Calculated properties

Calculations on As2 Se1 Y3 (space group No. 164) with r2SCAN yield an intraband plasma frequency of 3.88 eV, a √⟨v_F²⟩ of 7.69 ×10⁵ m/s, a bulk resistivity × electron mean free path of 25.8 ×10⁻¹⁶ Ω m², a smallest principal plasma frequency of 3.16 eV, a maximum Drude plasma frequency of 4.20 eV and a ρ$_{0λ}$ along the best axis of 22.2 ×10⁻¹⁶ Ω m². Calculations on CaRh3C (space group Pm-3m) with r2SCAN yield a Rh magnetic moment of 0.12 μ_B. Calculations on Ga2 In2 Sn1 (space group No. 127) with r2SCAN yield a L* of 95, a CIELAB a* of 0.00, a CIELAB b* of -1 and a CIE 1976 a,b chroma of 1. Calculations on Co2 Cu1 La2 (space group No. 71) with r2SCAN yield an absolute value of the nuclear quadrupole coupling constant of cobalt of 44.6 MHz, a frequency of the uppermost Co NQR line of 9.55 MHz, a main component V$_{zz}$ of the EFG tensor at Cu of -8.72 ×10²¹ V/m², an EFG asymmetry parameter η at the Cu site of 0.11, an absolute value of the nuclear quadrupole coupling constant of copper of 46.4 MHz and a frequency of the uppermost Cu NQR line of 23.2 MHz. Calculations on Ba3Pt7In2 (space group R-3m) with r2SCAN yield a volume-specific absorption cross-section σ$_{abs}$/V of a small sphere in H₂O (400–700 nm) of 20 μm²/μm³ and a volume-specific absorption cross-section σ$_{abs}$/V of a small sphere in H₂O (700–1350 nm) of 5.1 μm²/μm³. Calculations on In3Sn (space group Fm-3m) with r2SCAN yield a PDOS(E$_{F}$) of indium 5s orbitals per eV per atom of In of 0.11, a PDOS(E$_{F}$) of indium 5p orbitals per eV per atom of In of 0.30, a PDOS(E$_{F}$) of tin 5s orbitals per eV per atom of Sn of 0.084 and a PDOS(E$_{F}$) of tin 5p orbitals per eV per atom of Sn of 0.36. With r2SCAN+rVV10, we obtain for Nb2PS10 (space group P21212) an elastic stiffness C11 of 93.9 GPa, an elastic stiffness C12 of 10.0 GPa, an elastic stiffness C13 of 12.1 GPa, an elastic stiffness C22 of 22.2 GPa, an elastic stiffness C23 of 3.2 GPa and an elastic stiffness C33 of 21.4 GPa. With r2SCAN, we obtain for Al1 Cu1 Zr4 (space group No. 97) a L* of 82, a CIELAB a* of -1, a CIELAB b* of 2 and a CIE 1976 a,b chroma of 2.